Calculated properties

r2SCAN run on Li2Nb2Se3S (P3m1) finished: softest optical mode frequency at q = 0 (negative if unstable) = 48.29 cm⁻¹
SevenNet-0+D3(BJ) (machine-learned potential) run on Rb3MnO4 (I-42m) finished: softest optical mode frequency at q = 0 (negative if unstable) = -62.45 cm⁻¹
PET-MAD-S 1.6 (machine-learned potential) run on MgZn2WN4 (I-42m) finished: softest optical mode frequency at q = 0 (negative if unstable) = 169.7 cm⁻¹
SevenNet-0 (machine-learned potential) run on NbNi3 (R-3m) finished: softest optical mode frequency at q = 0 (negative if unstable) = 90.42 cm⁻¹
PBEsol run on FeCo9Pd2 (P3m1) finished: softest optical mode frequency at q = 0 (negative if unstable) = 27.49 cm⁻¹
rigid-ion Morse (force field) run on CaZrO3 (R-3c) finished: softest optical mode frequency at q = 0 (negative if unstable) = -102.5 cm⁻¹
PET-OMAD-S (machine-learned potential) run on Y5CN4 (I4/m) finished: softest optical mode frequency at q = 0 (negative if unstable) = 154.2 cm⁻¹
MACE-MPA-0 (machine-learned potential) run on Cd3BaO4 (Cmmm) finished: softest optical mode frequency at q = 0 (negative if unstable) = -125.0 cm⁻¹
PBEsol run on PtPd4Cu3 (Pmmm) finished: softest optical mode frequency at q = 0 (negative if unstable) = 88.19 cm⁻¹
PBEsol run on AmO2 (Fm-3m) finished: softest optical mode frequency at q = 0 (negative if unstable) = 336.3 cm⁻¹
PET-OMat-S (machine-learned potential) run on MoWIr4Cd2 (P4/mmm) finished: softest optical mode frequency at q = 0 (negative if unstable) = 97.61 cm⁻¹
MACE-MPA-0 (machine-learned potential) run on layered LiCrO2 (remark: not the ground state) finished: softest optical mode frequency at q = 0 (negative if unstable) = 152.4 cm⁻¹